At the DFT-PBEsol level, Hf$_{4}$WC$_{5}$ (space group R$\bar{3}$m) shows a DOS near E$_{F}$ (about ±0.4 eV) of 0.215 states/eV per atom.

At the DFT-PBEsol level, a neutral Ti-site vacancy (8-fold site) in Ti$_{5}$Ge$_{3}$ (space group P6$_{3}$/mcm) (simulation box of 32 atoms) shows a DOS near E$_{F}$ (about ±0.4 eV) of 0.770 states/eV per atom.

At the SCAN level, NbWAl10 (space group P312) (remark: doubtful) shows a DOS near E$_{F}$ (about ±0.4 eV) of 0.271 states/eV per atom.

According to SCAN, a neutral N vacancy (next to 6 Hf) in Hf4TiN5 (space group C2/m) (30-atom cell) has a DOS near E$_{F}$ (about ±0.4 eV) of 0.352 states/eV per atom.

According to DFT-r2SCAN, Au$_{2}$Ag$_{7}$In$_{3}$ (space group Amm2) has a DOS near E$_{F}$ (about ±0.4 eV) of 0.238 states/eV per atom.

According to DFT-r2SCAN, Ta substituting for Mo (next to 8 Mo) in Mo3Re (space group P4/mmm) (8.33% Ta) has a DOS near E$_{F}$ (about ±0.4 eV) of 0.719 states/eV per atom.

According to DFT-PBE, ordered Ta$_{0.5}$Nb$_{0.5}$N (space group Pmm2) has a DOS near E$_{F}$ (about ±0.4 eV) of 0.088 states/eV per atom.

According to DFT-PBEsol, TaTi2C3 (space group Immm) has a DOS near E$_{F}$ (about ±0.4 eV) of 0.261 states/eV per atom, an isotropically averaged Drude plasma energy of 5.545 eV, a directionally averaged resistivity–mean free path product of 10.66 10⁻¹⁶ Ω m² and a formation energy referenced to the Fm$\bar{3}$m phases of TaC and TiC of -60.39 meV/atom.

At the WC level, a free-standing 2D crystal of NbWTe₃S (remark: doubtful) shows a DOS near E$_{F}$ (about ±0.4 eV) of 0.533 states/eV per atom.

At the PBEsol+SOC level, an alpha-zirconium(11$\bar{2}$0) slab (space group P6$_{3}$/mmc) (6.4 Å thick film) (remark: doubtful: the cells may differ in a second way, such as a distortion that only some of them made, so their differences needn't come from the stated change) shows a DOS near E$_{F}$ (about ±0.4 eV) of 1.444 states/eV per atom.

According to DFT (LDA), a neutral Al-site vacancy (next to 6 Al and 6 Ni) in Ni$_{2}$Al$_{5}$ (space group P6$_{3}$/mmc) (simulation box of 28 atoms) has a DOS near E$_{F}$ (about ±0.4 eV) of 0.350 states/eV per atom.

According to AM05, HfMoC (space group Pnma) has a DOS near E$_{F}$ (about ±0.4 eV) of 0.538 states/eV per atom.

According to r2SCAN+SOC, TaWN2 (space group Pmm2) has a DOS near E$_{F}$ (about ±0.4 eV) of 0.367 states/eV per atom.

According to DFT (LDA), a B substitutional on Si (next to 1 Ge and 3 Sn) in ordered Sn$_{0.5}$Ge$_{0.25}$Si$_{0.25}$ (space group P3m1) (1 of 8 replaced) has a DOS near E$_{F}$ (about ±0.4 eV) of 0.123 states/eV per atom.

At the DFT (LDA) level, Cl substituting for Te (7-fold site) in La7RuPdTe2 (space group Cm) (25% Cl) shows a DOS near E$_{F}$ (about ±0.4 eV) of 1.050 states/eV per atom.

At the DFT-PBEsol level, Ru$_{2}$Al$_{3}$ (space group I4/mmm) shows a DOS near E$_{F}$ (about ±0.4 eV) of 0.328 states/eV per atom.

At the DFT (LDA) level, Al$_{3}$Si (space group P6$_{3}$/mmc) shows a DOS near E$_{F}$ (about ±0.4 eV) of 0.437 states/eV per atom and a maximum zone-centre vibrational frequency of the computational cell of 355.0 1/cm.

According to rev-vdW-DF2, a Bi substitutional on Ge (9-fold site) in tetragonal Nb$_{5}$Ge$_{3}$ (8.33% Bi substitution) has a DOS near E$_{F}$ (about ±0.4 eV) of 0.489 states/eV per atom.

At the DFT-PBEsol level, hexagonal close-packed palladium (remark: doubtful) shows a DOS near E$_{F}$ (about ±0.4 eV) of 1.698 states/eV per atom.

According to DFT-PBEsol, Hf$_{3}$NiSi$_{4}$ (space group Pm) has a DOS near E$_{F}$ (about ±0.4 eV) of 0.473 states/eV per atom.

At the GFN1-xTB (tight binding) level, P substituting for S in NbWS2Se2 (space group P-6m2) (1 in 8) shows a DOS near E$_{F}$ (about ±0.4 eV) of 0.655 states/eV per atom.

At the rev-vdW-DF2 level, a Bi substitutional on Se (site 2 of 4) in TaW$_{3}$Se$_{8}$ (space group Pmm2) (6.25% Bi substitution) shows a DOS near E$_{F}$ (about ±0.4 eV) of 0.246 states/eV per atom.

At the r2SCAN+SOC level, Ti$_{5}$Ga$_{4}$ (space group P6$_{3}$/mcm) (remark: doubtful: the average over energy may be far from the value at the Fermi level itself, and can even change the other way) shows a DOS near E$_{F}$ (about ±0.4 eV) of 0.986 states/eV per atom.

At the DFT-PBEsol level, BaSrHgBi2 (space group Ima2) shows a DOS near E$_{F}$ (about ±0.4 eV) of 0.251 states/eV per atom and a formation energy referenced to the Ibam phases of Ba$_{2}$HgBi$_{2}$ and Sr$_{2}$HgBi$_{2}$ of 7.380 meV/atom.